{"formula": "Ba2YGaTe5", "sg": "Cmc21", "case": "(010) surface, ending in half a plane of Te over Te", "xc": "r2SCAN+rVV10", "offset of occupied surface levels above the VB edge [eV]": 0.59, "half the trace of the surface stress tensor (tensile positive) [N/m]": 0.0}
{"formula": "Nd₂Ta₂O₇Cl₂", "sg": "C2/m", "case": "(401̄)-oriented surface, Cl-terminated, with O beneath", "xc": "DFT (r2SCAN)", "remark": "4f levels left out", "offset of occupied surface levels above the VB edge [eV]": 0.20, "half the trace of the surface stress tensor (tensile positive) [N/m]": 0.6}
{"formula": "AgZn₂AlS₄", "sg": "I4̄2m", "case": "(101)-oriented surface, terminated by half a layer of Ag, with S beneath", "xc": "DFT (r2SCAN)", "offset of occupied surface levels above the VB edge [eV]": 0.20, "half the trace of the surface stress tensor (tensile positive) [N/m]": -0.2}
{"formula": "BaMnB₂O₅", "sg": "P2₁/c", "case": "(001)-oriented surface, Mn-terminated, with O beneath", "xc": "r2SCAN+U", "offset of occupied surface levels above the VB edge [eV]": 0.34, "offset of the empty surface band minimum below the bulk CBM [eV]": 0.50, "half the trace of the surface stress tensor (tensile positive) [N/m]": 0.3}
{"formula": "ZnSeO₃", "sg": "Pbca", "case": "(001)-oriented surface, O-terminated, with Zn beneath", "xc": "DFT (r2SCAN)", "offset of occupied surface levels above the VB edge [eV]": 0.23, "offset of the empty surface band minimum below the bulk CBM [eV]": 0.17, "half the trace of the surface stress tensor (tensile positive) [N/m]": -0.3}
{"formula": "SrPdWO₆", "sg": "P312", "case": "(112̄0)-oriented surface, O-terminated, with O beneath", "xc": "DFT (r2SCAN)", "offset of occupied surface levels above the VB edge [eV]": 0.11, "offset of the empty surface band minimum below the bulk CBM [eV]": 1.28, "half the trace of the surface stress tensor (tensile positive) [N/m]": -0.1}
{"formula": "LuAlO₃", "sg": "Pnma", "case": "(001)-oriented surface, O-terminated, with 2 O and Lu beneath", "xc": "DFT (r2SCAN)", "offset of occupied surface levels above the VB edge [eV]": 0.18, "offset of the empty surface band minimum below the bulk CBM [eV]": 2.50, "half the trace of the surface stress tensor (tensile positive) [N/m]": 5.0}
{"formula": "Ca₂HfO₄", "sg": "Pbam", "case": "(110)-oriented surface, Ca-terminated, with O beneath", "xc": "DFT (r2SCAN)", "offset of occupied surface levels above the VB edge [eV]": 0.13, "offset of the empty surface band minimum below the bulk CBM [eV]": 1.56, "half the trace of the surface stress tensor (tensile positive) [N/m]": -0.4}
{"formula": "Sc₂TiO₅", "sg": "Cmc2₁", "case": "(110)-oriented surface, terminated by 2 O, with O beneath", "xc": "DFT (r2SCAN)", "offset of occupied surface levels above the VB edge [eV]": 0.32, "half the trace of the surface stress tensor (tensile positive) [N/m]": 1.5}
{"formula": "FeAlF₆", "sg": "R3̄", "case": "(112̄0)-oriented surface, F-terminated, with F, F and FeAl beneath", "xc": "r2SCAN+U", "offset of occupied surface levels above the VB edge [eV]": 1.62, "half the trace of the surface stress tensor (tensile positive) [N/m]": -0.2}
{"formula": "rutile GeO2", "sg": "P42/mnm", "case": "(110) surface, ending in O over Ge2O2", "xc": "DFT (r2SCAN)", "offset of occupied surface levels above the VB edge [eV]": 0.28, "half the trace of the surface stress tensor (tensile positive) [N/m]": 1.4}
{"formula": "BaSb₂B₄O₁₂", "sg": "C2/c", "case": "(010)-oriented surface, terminated by 2 O, with Ba (out of BaB₂), 2 B (out of BaB₂), 2 O and 2 O beneath", "xc": "DFT (r2SCAN)", "offset of occupied surface levels above the VB edge [eV]": 2.33, "offset of the empty surface band minimum below the bulk CBM [eV]": 1.70, "half the trace of the surface stress tensor (tensile positive) [N/m]": 0.8}